Al2In4NAs5 (space group No. 156) (-3% biaxial strain in the (0001) plane, other dimensions held) was studied in N12, where its E_strain equals 22.30 meV/atom and its half-trace of the in-plane stress tensor (compression negative) equals -5.194 GPa.
orpiment (As2S3) (+2% biaxial strain in the (010) plane, other dimensions held) was studied in PET-OMat-S+D3(BJ) (machine-learned potential), where its E_strain equals 4.704 meV/atom and its half-trace of the in-plane stress tensor (compression negative) equals 1.612 GPa.
Within PET-MAD-S 1.6 (machine-learned potential), Cr2Lu2C3 (space group No. 12) (-0.8% biaxial strain in the (100) plane) is found to have an E_strain of 1.095 meV/atom and a half-trace of the in-plane stress tensor (compression negative) of -1.819 GPa.
C6H16Al2Cl4N2 (space group No. 2) (-0.5% uniaxial strain along [010]) was studied in rVV10, where its E_strain equals 0.055 meV/atom and its uniaxial stress (tension positive) equals -0.090 GPa.
Within SevenNet-l3i5 (machine-learned potential), AuLi2Sb (space group No. 216) (-0.75% uniaxial strain along [110]) is found to have an E_strain of 0.042 meV/atom and a uniaxial stress (tension positive) of -0.109 GPa.
Al3Fe5 (space group No. 65) (+1.5% uniaxial strain along [001]) was studied in PET-OMat-S (machine-learned potential), where its E_strain equals 1.662 meV/atom and its uniaxial stress (tension positive) equals 3.072 GPa.
Within SevenNet-l3i5 (machine-learned potential), GaB5P6 (space group No. 156) (+3% biaxial strain in the (10-10) plane) is found to have an E_strain of 13.99 meV/atom and a half-trace of the in-plane stress tensor (compression negative) of 5.888 GPa.
Within r²SCAN+D4, C2Cl4N3P (space group No. 63) (+0.75% biaxial strain in the (010) plane) is found to have an E_strain of 0.119 meV/atom and a half-trace of the in-plane stress tensor (compression negative) of 0.119 GPa.
Within PET-OMat-S (machine-learned potential), AlBN2 (space group No. 115) (+1.5% biaxial strain in the (110) plane) is found to have an E_strain of 5.365 meV/atom and a half-trace of the in-plane stress tensor (compression negative) of 6.895 GPa.
PbCs2Te2 (space group No. 72) (-1.2% biaxial strain in the (001) plane) was studied in GGA-PBEsol, where its E_strain equals 1.286 meV/atom and its half-trace of the in-plane stress tensor (compression negative) equals -0.349 GPa.
ordered Zr0.5Ti0.5Ir3 (space group No. 225) (+0.8% uniaxial strain along [001]) was studied in PET-MAD-S 1.6 (machine-learned potential), where its E_strain equals 0.812 meV/atom and its uniaxial stress (tension positive) equals 2.295 GPa.
RuHfGe (space group No. 62) (+1% biaxial strain in the (100) plane, other dimensions held) was studied in SevenNet-l3i5 (machine-learned potential), where its E_strain equals 4.036 meV/atom and its half-trace of the in-plane stress tensor (compression negative) equals 3.787 GPa.